DFT results

With HSE06, we obtain for the (101) surface of HfAgGe2 (P4/nmm) (7.1 Å film) (remark: doubtful) a workfunction of 4.8 eV.
Calculations on the (110) Fe2ScV surface (P4/mmm) (t_film = 10.3 Å) with LDA yield a workfunction of 4.2 eV.
Calculations on the (110) AgAl3Cu surface (I4mm) (t_film = 7.9 Å) with PBEsol yield a workfunction of 4.4 eV.
With r2SCAN, we obtain for the (11-20) surface of CoPtNi5 (R3m) (3.8 Å film) a workfunction of 4.5 eV.
Calculations on the (100) surface of Pd3Se2 (Cmcm) (5.4 Å film) with HISS yield a workfunction of 5.2 eV.
With HSE06, we obtain for the (11-20) surface of SrAu2AgZn2 (P-3m1) (6.7 Å film) a workfunction of 3.6 eV.
Calculations on a film, in (100) orientation, of Rh8Ru (parent-cubic {110} orientation, thickness of about 8 Å, with replacement of the outermost rhodium by cobalt) with HSEsol (remark: doubtful) yield a workfunction of 4.3 eV.
Calculations on a nanosheet of MoSe4Ti with HSEsol yield a workfunction of 6.1 eV.